Computed values

Hf2CP(0001) surface (space group P6_3/mmc) by RPBE → adsorption energy of H by RPBE -1.22 eV, adsorption energy of O by RPBE -2.75 eV, adsorption energy of H less that of O by RPBE 1.53 eV